DFT results

A two-dimensional (2D) nanosheet of monoclinic HfTaS2Se2 (space group Cm, #8) (2 layers) was studied in rVV10 (remark: doubtful), where its electron work function equals 5.02 eV.
Within LDA, a two-dimensional (2D) nanosheet of rhombohedral hafnium disulfide (HfS2) (space group R-3m, #166) (3 layers) is found to have an energy of cleavage of 0.15 J m-2.
Be at a substitutional site in α-chromium (1 in 32) was studied in v2-sregTM, where its DOS near EF (about ±0.4 eV) equals 0.694 states/eV per atom.
monoclinic Tl5F3Br2 (010) (space group C2/m, #12) (4.3 Å film) was studied in HSE06, where its EA equals 1.50 eV.
Within PBEsol, a neutral As vacancy in tetragonal YAsTe (space group P4/nmm, #129) (48-atom cell) is found to have a DOS near EF (about ±0.4 eV) of 0.344 states/eV per atom.
A Ni atom occupying a Pd lattice site (13-fold site) in tetragonal Pd6CuSn2 (space group P4_2/mnm, #136) (1 in 24) was studied in PBEsol, where its DOS near EF (about ±0.4 eV) equals 0.418 states/eV per atom.
Within r2SCAN, trigonal Hf3VAl2C2 (space group P3m1, #156) is found to have a DOS near EF (about ±0.4 eV) of 0.424 states/eV per atom.
tetragonal ZrVN2 (space group P4/mmm, #123) was studied in AM05, where its magnetic moment per atom equals 0.29 μ_B/atom.
A neutral Sn vacancy in trigonal MgGa2SnO6 (space group P-3m1, #164) (40-atom cell, from the pure elements) was studied in PBEsol, where its E_f equals 10.04 eV.
Within rMS-RPBEl, tetragonal Rb2Hg2SnI4 (101) (space group I4/mmm, #139) (12.5 Å film) is found to have an EA of 3.79 eV.
Within TM, Hf substituting for Nb in KNbO3 (space group P4mm) (1 in 6) (remark: doubtful: the moment doesn't fit the electron count, so bands are partly filled on this k-mesh) is found to have a cell spin magnetic moment of 0.541 μB and a maximum atom-resolved spin moment of 0.046 μB.
B2CS (space group I-42d) was studied in HSE06, where its calculated largest gap near EF equals 2.232 eV and its calculated highest occupied to lowest unoccupied eigenvalue gap equals 2.232 eV.
Within r2SCAN-L, a P atom occupying a vanadium lattice site in vanadium dioxide(R) (1 in 8) (remark: doubtful: it includes the strain energy of another functional's geometry) is found to have a substitution energy E_sub of 2.43 eV.
Within r2SCAN, a neutral Mg vacancy in trigonal MgBe2N2 (space group P-3m1, #164) (45-atom cell) is found to have a mean outward relaxation of the nearest neighbours around the defect of 0.078 Å and a largest host-atom relaxation distance of 0.082 Å.
The (001) facet of tetragonal tin monosulfide (SnS) (space group P4/nmm, #129) (5.7 Å film) was studied in r2SCAN, where its EA equals 2.95 eV. In experiments on SnS (Pnma), the electron affinity is 3.65 eV (single crystal, 300 K, XPS and IPES).
A thin (11-20)-oriented layer of ScCu4P2 (about 8 Å thick (on the ordered crystal's own axes), with Co for the outermost Cu) was studied in PBEsol, where its electron work function equals 4.54 eV.
tetragonal Y2CuZnAs2O2 (space group P-4m2, #115) was studied in r2SCAN+SOC, where its DOS near EF (about ±0.4 eV) equals 0.201 states/eV per atom.
Within EAM (force field), tetragonal WPt12Cu3 (space group P4/mmm, #123) is found to have a polycrystalline shear modulus in the Voigt-Reuss-Hill approximation of 65.52 GPa, a Hill Young's modulus EH of 180.8 GPa, an elastic stiffness c11 of 315.6 GPa, an elastic stiffness c12 of 227.9 GPa, an elastic stiffness c13 of 219.6 GPa and an elastic stiffness c33 of 288.9 GPa.
Within BEEF-vdW, a Ga atom occupying an Al lattice site (2-fold site) in tetragonal RhAl3 (space group P4_2/mnm, #136) (1 in 24) (remark: doubtful: it includes the strain energy of another functional's geometry) is found to have a substitution energy E_sub of 0.14 eV.
cubic Hf3Zn3N (space group Fd-3m, #227) was studied in AM05, where its DOS near EF (about ±0.4 eV) equals 0.592 states/eV per atom.
rhombohedral Sc4RuCu2Ga (space group R-3m, #166) was studied in PET-OMAD-S (machine-learned potential) (remark: without LO-TO splitting), where its highest phonon wavenumber at q = 0 (without LO–TO splitting) equals 251 cm^-1.
Ti4MoC4N (space group R-3m) was studied in r2SCAN, where its DOS near EF (about ±0.4 eV) equals 0.322 states/eV per atom.
Within EAM (force field), cubic TaNi2Al (space group Fm-3m, #225) is found to have a mean atomic volume of 13.7 Å3/atom.
monoclinic In6P3AsSb2 (space group Pm, #6) was studied in GAM, where its calculated highest occupied to lowest unoccupied eigenvalue gap equals 0.043 eV.
A N atom occupying a C lattice site (site 1 of 2) in rhombohedral Ti5C4O (space group R-3m, #166) (1 in 16) was studied in r2SCAN+rVV10, where its DOS near EF (about ±0.4 eV) equals 0.376 states/eV per atom.
cubic MoWMnAl (space group F-43m, #216) was studied in r2SCAN (remark: doubtful), where its mean atomic volume equals 15.1 Å3/atom.
A neutral Mo vacancy in W2MoS5Te (space group P3m1) (36-atom cell) was studied in r2SCAN+D3(BJ), where its mean outward relaxation of the nearest neighbours around the defect equals 0.024 Å and its largest host-atom relaxation distance equals 0.067 Å.
monoclinic RuAsSe (110) (space group P2_1/c, #14) (8.2 Å film) was studied in r2SCAN, where its average nearest-neighbor distance ⟨dNN⟩ equals 2.381 Å, its extent of the slab's atomic coordinates along the surface normal equals 8.108 Å and its minimum nearest-neighbour distance equals 2.309 Å.
Within r2SCAN, the (110) surface of MnP-type ZrTe (space group Pnma) (6.7 Å film) (remark: doubtful: the cells may differ in a second way, such as a distortion that only some of them made, so their differences needn't come from the stated change) is found to have a γ_surf of 1.01 J m-2.
Within r2SCAN, an Au atom occupying a Cd lattice site in monoclinic Cd2Si2PAs3 (space group C2, #5) (1 in 8) is found to have a lattice parameter a of 12.15 Å, a unit-cell edge length b of 5.888 Å, a c-axis length of 5.846 Å, an average distance from the dopant site to its 4 nearest neighbors of 2.539 Å and a per-atom volume change ΔV/V0 of -0.845 %.
orthorhombic NbW4Mo (010) (space group Amm2, #38) (9.5 Å film) was studied in r2SCAN, where its average nearest-neighbor distance ⟨dNN⟩ equals 2.604 Å, its extent of the slab's atomic coordinates along the surface normal equals 7.865 Å and its minimum nearest-neighbour distance equals 2.452 Å.
Within PET-OMat-S (machine-learned potential), cubic TmPd2Sn (110) (space group Fm-3m, #225) (4.7 Å film) is found to have a γ_surf of 0.85 J m-2.